Computed values

Calculations on neutral V_{Mn} in monoclinic TiMnO4 in P21/c (36-atom cell) with r2SCAN+rVV10 yield a net spin magnetisation per cell of 0.998 μB and a maximum atom-resolved spin moment of 2.501 μB.

Calculations on neutral V_{Sr} in tetragonal SrCa2Au in P4/mmm (32-atom cell, from the pure elements) with HSE (remark: doubtful: it includes the strain energy of another functional's geometry) yield an energy of formation of 0.36 eV.

Calculations on neutral Se_{i} in tetragonal Rb2SeF4Br2 in I4/mmm (36-atom cell, from the pure elements) with vdW-DF2 (remark: doubtful: it includes the strain energy of another functional's geometry) yield an energy of formation of 1.34 eV.

With HSE, we obtain for La_{Ba} in monoclinic BaAu3Si in C2/m (1 in 6) a density of states within about 0.4 eV of the Fermi energy of 0.389 states/eV per atom.

With GGA-PBEsol, we obtain for tetragonal SrRhCoAs2 in I-4m2 a formation energy from the elements of -0.70 eV per atom.

Calculations on the (110) tetragonal Sc2RuCo surface in P4/mmm (4.4 Å film) with GGA-PBEsol yield a workfunction of 3.68 eV.

Calculations on neutral Lu_{Sr} (site 1 of 3) in rhombohedral Sr3Lu4O9 in R3 (32-atom cell, from the pure elements) with MACE-MPA-0 (machine-learned potential) yield an energy of formation of -1.36 eV.

With TASK, we obtain for S_{Se} (site 2 of 5) in a sheet of ordered W0.4Mo0.6Se2 (1 in 20) a calculated widest gap in the density of states around EF of 1.732 eV and a calculated gap between the highest occupied and lowest unoccupied levels of 1.732 eV.

Calculations on La2Cu2O5 in C2/m with HSE (remark: doubtful: it includes the strain energy of another functional's geometry) yield a formation energy from the elements of -2.21 eV per atom.

With r2SCAN+D3(BJ), we obtain for Si substituting for Ge (5-fold site) in Na2Cu3Ge4O12 in P-1 (1 in 8) (remark: not the ground state) a net spin magnetisation per cell of 6 μB and a maximum atom-resolved spin moment of 0.714 μB.

Calculations on the (001) monoclinic Cs2PuO2Cl4 surface in C2/m (11.8 Å film) with HSEsol yield a net magnetization of 0.22 Bohr magnetons per atom.

With GGA-PBEsol, we obtain for tetragonal CoNiCu3 in I4mm a C13 of 157.6 GPa, a C33 of 248.4 GPa, a C44 of 112.6 GPa, a maximum atom-resolved spin moment of 1.614 μB, a Hill-averaged Poisson ratio of 0.316 and a longitudinal wave velocity of the polycrystalline aggregate of 5.640 km/s.